formula; system; functional; Nb Bader charge [e]; Hirshfeld moment on Nb [Bohr magnetons]; total magnetisation [Bohr magnetons]; distance of closest approach between Nb and O atoms [Å]; distance of closest approach between Nb and Se atoms [Å]; distance of closest approach between Nb and W atoms [Å]
individual Nb atom on a free-standing 1H-WSe2 monolayer in which O occupies one Se site of the upper Se plane; in its adsorbed configuration, reached from the upper face; r²SCAN+rVV10; 1.10; 1.93; 3; 2.08; 2.43; 2.71